crystal	case	theory	remark	result
gas-phase ligand exchange MoH2Cp2 + Al(CH3)2Cl → MoHCp2Cl + AlH(CH3)2	-	transition-state theory with Eckart tunneling on ωB97M-V//ωB97X-D3(BJ)	not checked against measurements	log10 k_HPL at 100 °C (k in cm³/molecule/s) -28.9; log10 k_HPL at 200 °C (k in cm³/molecule/s) -26.1; log10 k_HPL at 300 °C (k in cm³/molecule/s) -24.3; log10 k_HPL at 400 °C (k in cm³/molecule/s) -22.9
the gas-phase reaction Ru(dmbd)(CO)2 + Si(OH)(NH2)3 → RuH(OSi(NH2)3)(dmbd)(CO)2	second reactant: a molecular model of a silanol on nitride; surface modeled: silicon nitride; dmbd: 2,3-dimethylbutadiene	transition-state theory with Eckart tunneling on PBE0-D3(BJ)//ωB97X-D3(BJ)	not checked against measurements; part of the path wasn't followed, so the barrier may be higher	log10 k_HPL at 100 °C (k in cm³/molecule/s) -28.3; log10 k_HPL at 200 °C (k in cm³/molecule/s) -25.9; log10 k_HPL at 300 °C (k in cm³/molecule/s) -24.3; log10 k_HPL at 400 °C (k in cm³/molecule/s) -23.2
the gas-phase ligand exchange WF6 + AlCl3 → WClF5 + AlCl2F	-	transition-state theory with Eckart tunneling on PW6B95-D3(BJ)//ωB97X-D3(BJ)	not checked against measurements; a lower saddle may exist	log10 k_HPL at 100 °C (k in cm³/molecule/s) -18.7; log10 k_HPL at 200 °C (k in cm³/molecule/s) -17.9; log10 k_HPL at 300 °C (k in cm³/molecule/s) -17.4; log10 k_HPL at 400 °C (k in cm³/molecule/s) -17.0
the gas-phase silylation Ga(C2H5)3 + SiH4 → Ga(C2H5)2(SiH3) + C2H6	-	transition-state theory with Eckart tunneling on PBE0-D3(BJ)//ωB97X-D3(BJ)	not checked against measurements	log10 k_HPL at 100 °C (k in cm³/molecule/s) -28.2; log10 k_HPL at 200 °C (k in cm³/molecule/s) -25.1; log10 k_HPL at 300 °C (k in cm³/molecule/s) -22.9; log10 k_HPL at 400 °C (k in cm³/molecule/s) -21.4
gas-phase oxidative addition of H2O to MoCl4 to form MoH(OH)Cl4	-	transition-state theory with Eckart tunneling on PBE0-D3(BJ)//ωB97X-D3(BJ)	the same calculation in ωB97M-V missed its lab check on rates; needs a change of spin, so may be far slower; may be far slower at low pressure	log10 k_HPL (singlet pathway, T = 100 °C, k in cm³/molecule/s) -42.5; log10 k_HPL (singlet pathway, T = 200 °C, k in cm³/molecule/s) -36.4; log10 k_HPL (singlet pathway, T = 300 °C, k in cm³/molecule/s) -32.4; log10 k_HPL (singlet pathway, T = 400 °C, k in cm³/molecule/s) -29.5
formation of ReF5 and HF from ReF6 and a free H atom via gas-phase abstraction	-	transition-state theory with Eckart tunneling on PBE0-D3(BJ)//ωB97X-D3(BJ)	not checked against measurements; strong spin-orbit coupling is left out	log10 k_HPL at 100 °C (k in cm³/molecule/s) -11.8; log10 k_HPL at 200 °C (k in cm³/molecule/s) -11.5; log10 k_HPL at 300 °C (k in cm³/molecule/s) -11.2; log10 k_HPL at 400 °C (k in cm³/molecule/s) -11.0
the gas-phase addition MoO2Cl2 + SiH4 → MoH(O)(SiH3O)Cl2	-	transition-state theory with Eckart tunneling on ωB97M-V//ωB97X-D3(BJ)	not checked against measurements; may be far slower at low pressure	log10 k_HPL at 100 °C (k in cm³/molecule/s) -26.1; log10 k_HPL at 200 °C (k in cm³/molecule/s) -23.4; log10 k_HPL at 300 °C (k in cm³/molecule/s) -21.6; log10 k_HPL at 400 °C (k in cm³/molecule/s) -20.3
gas-phase reaction H2O + cyclo[OSiH2OSiH2OSiH2OSiH2] → HOSiH2OSiH2OSiH2OSiH2OH	second reactant: a molecular model of a siloxane ring of four Si; surface modeled: silica	transition-state theory with Eckart tunneling on PBE0-D3(BJ)//ωB97X-D3(BJ)	not checked against measurements	log10 k_HPL at 100 °C (k in cm³/molecule/s) -27.9; log10 k_HPL at 200 °C (k in cm³/molecule/s) -24.9; log10 k_HPL at 300 °C (k in cm³/molecule/s) -22.8; log10 k_HPL at 400 °C (k in cm³/molecule/s) -21.3
Rh(Me-amd)(CO) + NH3 → RhH(Me-amd)(NH2)(CO) (oxidative addition, gas phase)	Me-amd: N,N'-dimethylacetamidinate	transition-state theory with Eckart tunneling on ωB97M-V//ωB97X-D3(BJ)	this method missed its lab check on rates; may be far slower at low pressure; the pair may be trapped as a complex	log10 k_HPL at 100 °C (k in cm³/molecule/s) -15.7; log10 k_HPL at 200 °C (k in cm³/molecule/s) -15.3; log10 k_HPL at 300 °C (k in cm³/molecule/s) -15.0; log10 k_HPL at 400 °C (k in cm³/molecule/s) -14.8
the gas-phase protolysis BCl3 + N2H4 → BCl2NHNH2 + HCl	-	transition-state theory with Eckart tunneling on CCSD(T)//ωB97X-D3(BJ)	the same calculation in ωB97M-V missed its lab check on rates	log10 k_HPL at 100 °C (k in cm³/molecule/s) -15.1; log10 k_HPL at 200 °C (k in cm³/molecule/s) -14.8; log10 k_HPL at 300 °C (k in cm³/molecule/s) -14.6; log10 k_HPL at 400 °C (k in cm³/molecule/s) -14.4
the gas-phase oxidative addition IrCp(CO) + H2O → IrHCp(OH)(CO)	-	transition-state theory with Eckart tunneling on ωB97M-V//ωB97X-D3(BJ)	this method missed its lab check on rates; needs a change of spin, so may be far slower; overstated, as the saddle lies below the reactants; may be far slower at low pressure; strong spin-orbit coupling is left out	log10 k_HPL (singlet pathway, T = 100 °C, k in cm³/molecule/s) -11.2; log10 k_HPL (singlet pathway, T = 200 °C, k in cm³/molecule/s) -11.8; log10 k_HPL (singlet pathway, T = 300 °C, k in cm³/molecule/s) -12.1; log10 k_HPL (singlet pathway, T = 400 °C, k in cm³/molecule/s) -12.4
gas-phase reaction Hf(CH3O)(MeCp)2(CH3) + cyclo[NHSiH2NHSiH2] → Hf(cyclo[NSiH2NHSiH2])(MeCp)2(CH3) + CH3OH	second reactant: a molecular model of a silazane ring of two Si; surface modeled: silicon nitride	transition-state theory with Eckart tunneling on PBE0-D3(BJ)//ωB97X-D3(BJ)	not checked against measurements; a structure keeps a stray imaginary mode; part of the path wasn't followed, so the barrier may be higher	log10 k_HPL at 100 °C (k in cm³/molecule/s) -22.6; log10 k_HPL at 200 °C (k in cm³/molecule/s) -21.4; log10 k_HPL at 300 °C (k in cm³/molecule/s) -20.6; log10 k_HPL at 400 °C (k in cm³/molecule/s) -19.9
the gas-phase abstraction Ru(C6H6)(chd) + H → Ru(cyclo[CH2CHCHCHCHCH])(C6H6) + H2	chd: 1,3-cyclohexadiene	transition-state theory with Eckart tunneling on r2SCAN-D4//ωB97X-D3(BJ)	not checked against measurements	log10 k_HPL at 100 °C (k in cm³/molecule/s) -9.6; log10 k_HPL at 200 °C (k in cm³/molecule/s) -9.9; log10 k_HPL at 300 °C (k in cm³/molecule/s) -10.0; log10 k_HPL at 400 °C (k in cm³/molecule/s) -10.1
exchange reaction MoOCl4(g) + Al(C2H5)3(g) → MoO(C2H5)Cl3(g) + Al(C2H5)2Cl(g)	-	transition-state theory with Eckart tunneling on ωB97M-V//ωB97X-D3(BJ)	not checked against measurements; overstated, as the saddle lies below the reactants	log10 k_HPL at 100 °C (k in cm³/molecule/s) -11.4; log10 k_HPL at 200 °C (k in cm³/molecule/s) -12.4; log10 k_HPL at 300 °C (k in cm³/molecule/s) -13.0; log10 k_HPL at 400 °C (k in cm³/molecule/s) -13.4
formation of VH(BH2O)Cl3 from VOCl3 and BH3 via gas-phase addition	-	transition-state theory with Eckart tunneling on r2SCAN-D4//ωB97X-D3(BJ)	not checked against measurements; one step's saddle wasn't found in DFT; overstated, as the saddle lies below the reactants; may be far slower at low pressure	log10 k_HPL at 100 °C (k in cm³/molecule/s) -12.6; log10 k_HPL at 200 °C (k in cm³/molecule/s) -12.8; log10 k_HPL at 300 °C (k in cm³/molecule/s) -12.8; log10 k_HPL at 400 °C (k in cm³/molecule/s) -12.8
gas-phase ligand exchange Pt(MeCp)(CH3)3 + AlCl3 → Pt(MeCp)(CH3)2Cl + Al(CH3)Cl2	-	transition-state theory with Eckart tunneling on PBE0-D3(BJ)//ωB97X-D3(BJ)	not checked against measurements	log10 k_HPL at 100 °C (k in cm³/molecule/s) -23.8; log10 k_HPL at 200 °C (k in cm³/molecule/s) -22.2; log10 k_HPL at 300 °C (k in cm³/molecule/s) -21.1; log10 k_HPL at 400 °C (k in cm³/molecule/s) -20.2
gas-phase oxygen atom transfer reaction MoOCl4 + CO → MoCl4 + CO2	-	transition-state theory with Eckart tunneling on r2SCAN-D4//ωB97X-D3(BJ)	the same calculation in ωB97M-V missed its lab check on rates; needs a change of spin, so may be far slower; a far lower saddle may exist	log10 k_HPL (singlet pathway, T = 100 °C, k in cm³/molecule/s) -31.3; log10 k_HPL (singlet pathway, T = 200 °C, k in cm³/molecule/s) -27.6; log10 k_HPL (singlet pathway, T = 300 °C, k in cm³/molecule/s) -25.1; log10 k_HPL (singlet pathway, T = 400 °C, k in cm³/molecule/s) -23.4
the gas-phase ligand exchange BCl3 + Al(C2H5)3 → BCl2CH2CH3 + Al(C2H5)2Cl	-	transition-state theory with Eckart tunneling on PBE0-D3(BJ)//ωB97X-D3(BJ)	not checked against measurements; overstated, as the saddle lies below the reactants	log10 k_HPL at 100 °C (k in cm³/molecule/s) -14.9; log10 k_HPL at 200 °C (k in cm³/molecule/s) -14.9; log10 k_HPL at 300 °C (k in cm³/molecule/s) -14.9; log10 k_HPL at 400 °C (k in cm³/molecule/s) -14.9
the gas-phase insertion SiF4 + SiH2 → SiH2FSiF3	-	transition-state theory with Eckart tunneling on CCSD(T)//ωB97X-D3(BJ)	the same calculation in ωB97M-V missed its lab check on rates; may be far slower at low pressure	log10 k_HPL at 100 °C (k in cm³/molecule/s) -17.3; log10 k_HPL at 200 °C (k in cm³/molecule/s) -16.3; log10 k_HPL at 300 °C (k in cm³/molecule/s) -15.6; log10 k_HPL at 400 °C (k in cm³/molecule/s) -15.1
gas-phase reaction CH3CH2OH + SiH(OSiH3)3 → H2 + Si(OSiH3)3(OCH2CH3)	second reactant: a molecular model of a hydride; surface modeled: silica	transition-state theory with Eckart tunneling on ωB97M-V//ωB97X-D3(BJ)	not checked against measurements	log10 k_HPL at 100 °C (k in cm³/molecule/s) -30.6; log10 k_HPL at 200 °C (k in cm³/molecule/s) -27.5; log10 k_HPL at 300 °C (k in cm³/molecule/s) -25.4; log10 k_HPL at 400 °C (k in cm³/molecule/s) -23.8
exchange reaction TaCl5(g) + SiH2I2(g) → TaCl4I(g) + SiH2ClI(g)	-	transition-state theory with Eckart tunneling on PW6B95-D3(BJ)//ωB97X-D3(BJ)	not checked against measurements	log10 k_HPL at 100 °C (k in cm³/molecule/s) -23.4; log10 k_HPL at 200 °C (k in cm³/molecule/s) -21.7; log10 k_HPL at 300 °C (k in cm³/molecule/s) -20.6; log10 k_HPL at 400 °C (k in cm³/molecule/s) -19.7
insertion channel of the gas-phase SiH2 + MoOCl3 reaction leading to MoO(SiH2Cl)Cl2	-	transition-state theory with Eckart tunneling on r2SCAN-D4//ωB97X-D3(BJ)	the same calculation in ωB97M-V missed its lab check on rates; in ωB97M-V at 300 °C it's limited by collisions, so only an upper bound; overstated, as the saddle lies below the reactants; may be far slower at low pressure	log10 k_HPL at 100 °C (k in cm³/molecule/s) -9.4; log10 k_HPL at 200 °C (k in cm³/molecule/s) -9.3; log10 k_HPL at 300 °C (k in cm³/molecule/s) -9.3; log10 k_HPL at 400 °C (k in cm³/molecule/s) -9.2
gas-phase protolysis Ir(EtCp)(chd) + HCOOH → Ir(HCOO)(chd) + EtCpH	EtCpH: 1-ethylcyclopentadiene, chd: 1,3-cyclohexadiene	transition-state theory with Eckart tunneling on r2SCAN-D4//ωB97X-D3(BJ)	the same calculation in ωB97M-V missed its lab check on rates	log10 k_HPL at 100 °C (k in cm³/molecule/s) -30.0; log10 k_HPL at 200 °C (k in cm³/molecule/s) -26.8; log10 k_HPL at 300 °C (k in cm³/molecule/s) -24.7; log10 k_HPL at 400 °C (k in cm³/molecule/s) -23.2
gas-phase abstraction MoH2Cp2 + CH3 → MoHCp2 + CH4	-	transition-state theory with Eckart tunneling on PBE0-D3(BJ)//ωB97X-D3(BJ)	not checked against measurements	log10 k_HPL at 100 °C (k in cm³/molecule/s) -12.3; log10 k_HPL at 200 °C (k in cm³/molecule/s) -12.3; log10 k_HPL at 300 °C (k in cm³/molecule/s) -12.2; log10 k_HPL at 400 °C (k in cm³/molecule/s) -12.1
exchange reaction MoCl4(g) + SiH(CH3)3(g) → MoHCl3(g) + SiCl(CH3)3(g)	-	transition-state theory with Eckart tunneling on ωB97M-V//ωB97X-D3(BJ)	not checked against measurements	log10 k_HPL at 100 °C (k in cm³/molecule/s) -24.2; log10 k_HPL at 200 °C (k in cm³/molecule/s) -22.2; log10 k_HPL at 300 °C (k in cm³/molecule/s) -20.9; log10 k_HPL at 400 °C (k in cm³/molecule/s) -20.0
gas-phase oxidative addition Pt(CH3)2(cod) + SiH2Cl2 → PtH(SiHCl2)(CH3)2(cod)	cod: 1,5-cyclooctadiene	transition-state theory with Eckart tunneling on PBE0-D3(BJ)//ωB97X-D3(BJ)	the same calculation in ωB97M-V missed its lab check on rates; may be far slower at low pressure	log10 k_HPL at 100 °C (k in cm³/molecule/s) -21.7; log10 k_HPL at 200 °C (k in cm³/molecule/s) -20.5; log10 k_HPL at 300 °C (k in cm³/molecule/s) -19.7; log10 k_HPL at 400 °C (k in cm³/molecule/s) -19.2
gas-phase reaction HfCpCl3 + Si(OH)(OSiH3)3 → Hf(OSi(OSiH3)3)CpCl2 + HCl	second reactant: a molecular model of a lone silanol; surface modeled: silica	transition-state theory with Eckart tunneling on PW6B95-D3(BJ)//ωB97X-D3(BJ)	not checked against measurements; overstated, as the saddle lies below the reactants	log10 k_HPL at 100 °C (k in cm³/molecule/s) -16.4; log10 k_HPL at 200 °C (k in cm³/molecule/s) -16.8; log10 k_HPL at 300 °C (k in cm³/molecule/s) -16.9; log10 k_HPL at 400 °C (k in cm³/molecule/s) -17.0
exchange reaction AlCl3(g) + SiH2I2(g) → AlCl2I(g) + SiH2ClI(g)	-	transition-state theory with Eckart tunneling on PBE0-D3(BJ)//ωB97X-D3(BJ)	not checked against measurements	log10 k_HPL at 100 °C (k in cm³/molecule/s) -18.6; log10 k_HPL at 200 °C (k in cm³/molecule/s) -17.9; log10 k_HPL at 300 °C (k in cm³/molecule/s) -17.3; log10 k_HPL at 400 °C (k in cm³/molecule/s) -16.9
gas-phase proton-transfer reaction Ga(CH3)3 + HCOOH → Ga(HCOO)(CH3)2 + CH4	-	transition-state theory with Eckart tunneling on CCSD(T)//ωB97X-D3(BJ)	the same calculation in ωB97M-V missed its lab check on rates; overstated, as the saddle lies below the reactants; its basis overbinds saddles with such heavy atoms, so the barrier is probably too low	log10 k_HPL at 100 °C (k in cm³/molecule/s) -11.9; log10 k_HPL at 200 °C (k in cm³/molecule/s) -12.4; log10 k_HPL at 300 °C (k in cm³/molecule/s) -12.7; log10 k_HPL at 400 °C (k in cm³/molecule/s) -12.9
gas-phase reaction Si(CH3)3(OCH3) + Si(OH)(CH3)(OSiH3)2 → Si(CH3)(OSiH3)2(OSi(CH3)3) + CH3OH	second reactant: a molecular model of a silanol beside a methyl; surface modeled: a low-k organosilicate	transition-state theory with Eckart tunneling on PW6B95-D3(BJ)//ωB97X-D3(BJ)	not checked against measurements	log10 k_HPL at 100 °C (k in cm³/molecule/s) -30.5; log10 k_HPL at 200 °C (k in cm³/molecule/s) -27.8; log10 k_HPL at 300 °C (k in cm³/molecule/s) -26.0; log10 k_HPL at 400 °C (k in cm³/molecule/s) -24.7
formation of MoH(OH)Cl3 from MoOCl3 and H2 via gas-phase addition	-	transition-state theory with Eckart tunneling on ωB97M-V//ωB97X-D3(BJ)	not checked against measurements; may be far slower at low pressure	log10 k_HPL at 100 °C (k in cm³/molecule/s) -34.8; log10 k_HPL at 200 °C (k in cm³/molecule/s) -30.3; log10 k_HPL at 300 °C (k in cm³/molecule/s) -27.2; log10 k_HPL at 400 °C (k in cm³/molecule/s) -25.0
gas-phase oxidative addition of H2 to Rh(CH2CHCH2)(CO)2 to form RhH2(CH2CHCH2)(CO)2	-	transition-state theory with Eckart tunneling on PW6B95-D3(BJ)//ωB97X-D3(BJ)	the same calculation in ωB97M-V missed its lab check on rates; may be far slower at low pressure	log10 k_HPL at 100 °C (k in cm³/molecule/s) -20.6; log10 k_HPL at 200 °C (k in cm³/molecule/s) -18.8; log10 k_HPL at 300 °C (k in cm³/molecule/s) -17.6; log10 k_HPL at 400 °C (k in cm³/molecule/s) -16.7